bare monoclinic HfO2(-111), ordered monolayer of the carboxylic acid C19H38O2 (R-COOH → RCOO* + H*, R = octadecyl, H* on a surface anion), 4.58 molecules per nm², 2 per cell; rev-vdW-DF2 (remark: this kind of calculation missed its lab check); monolayer height, measured from the uncoated surface's highest atom to the molecules' highest atom with H omitted 19.0 angstrom
Mo(110) (clean surface), ordered monolayer of the phosphonic acid C12H11O3P (R-PO(OH)2 → RPO3H* + ½ H2, R = biphenyl-4-yl), molecular coverage 4.09 nm⁻², 2 per periodic cell; rev-vdW-DF2 (remark: this kind of calculation missed its lab check); monolayer height, measured from the uncoated surface's highest atom to the molecules' highest atom with H omitted 11.5 angstrom
bare Cu(100), ordered monolayer of the carboxylic acid C9H18O2 (R-COOH → RCOO* + ½ H2, R = octyl), 3.94 molecules per nm², 1 per cell; rev-vdW-DF2 (remark: this kind of calculation missed its lab check); monolayer height, measured from the uncoated surface's highest atom to the molecules' highest atom with H omitted 9.0 angstrom
bare TiN(100), ordered monolayer of the phosphonic acid C4H11O3P (R-PO(OH)2 → RPO3* + H2, R = butyl), 4.48 molecules per nm², 2 per cell; rev-vdW-DF2 (remark: this kind of calculation missed its lab check); monolayer height, measured from the uncoated surface's highest atom to the molecules' highest atom with H omitted 6.9 angstrom
bare W(110), ordered monolayer of the thiol C7H8S (R-SH → RS* + ½ H2, R = benzyl), 4.72 molecules per nm², 2 per cell; rev-vdW-DF2 (remark: this kind of calculation missed its lab check); monolayer height, measured from the uncoated surface's highest atom to the molecules' highest atom with H omitted 7.0 angstrom
pristine α-Al2O3(0001), ordered monolayer of the thiol C6H5F9S (R-SH → RS* + H*, R = 1H,1H,2H,2H-perfluorohexyl, H* on a surface anion), molecular coverage 2.04 nm⁻², 2 per periodic cell; rev-vdW-DF2 (remark: this kind of calculation missed its lab check); monolayer height, measured from the uncoated surface's highest atom to the molecules' highest atom with H omitted 7.2 angstrom